Calculations on a 2-atom Pt nanocluster on a single-layer 1T-HfS2 nanosheet (lowest form found, including any reaction with the surface) with HSE06+D3(BJ)//r2SCAN+rVV10 (remark: the same calculation in r2SCAN+rVV10 missed its lab check; it reacts with the surface, and a lower structure may well be missing) yield a binding energy per atom relative to isolated adatoms (positive = bound) of 0.05 eV and a cluster binding energy per atom with respect to atoms in vacuum (> 0 if bound) of 4.53 eV.

Calculations on Au on Si's site in diamond cubic Si (space group Fd-3m) (charge +1, spin 1, about Cs symmetry, nucleus: Au with 4 Si at 2.44 to 2.47 Å, part of the defect and with the most spin) with hybrid DFT (HSE06) (remark: the ground state is unsure) yield a spin density integrated over the atom's Voronoi cell of 0.340 electrons, a site-projected net spin of s character (PAW sphere) of -0.007 electrons, a p-orbital spin population in the atom's PAW sphere of 0.171 electrons and a d-projected spin magnetization within the atom's PAW sphere of 0.057 electrons.

Calculations on Mo(CO)6 adsorbed on a full inhibitor layer of pivalic acid (bound by tBuCOOH + OH* → C5H9O2* + H2O; 2.8 per nm²) on a-SiO2 (4.1 OH/nm²) (1.45 nm² cell) with ωB97M-V//r2SCAN+rVV10 (remark: not checked against measurements; one patch of a glass that a learned potential made; the slab has a lower form) yield a ΔE_ads for the molecularly adsorbed state (negative = stable) of -0.60 eV.

Calculations on the reaction [C4H9S]* + Ru(chd)(CO)3 → [C4H9S]Ru(chd)(CO)2* + CO (Ru(chd)(CO)3 = tricarbonyl(1,3-cyclohexadiene)ruthenium) at a full inhibitor layer of butanethiol (bound by BuSH → C4H9S* + ½ H2; 5.7 per nm²), less one molecule per cell, on clean Ru(0001) (1.57 nm² cell) with r2SCAN+rVV10 (remark: not checked against measurements; the top may be a constrained point on the way into the layer) yield an apparent activation energy relative to the separated reactants of 2.85 eV.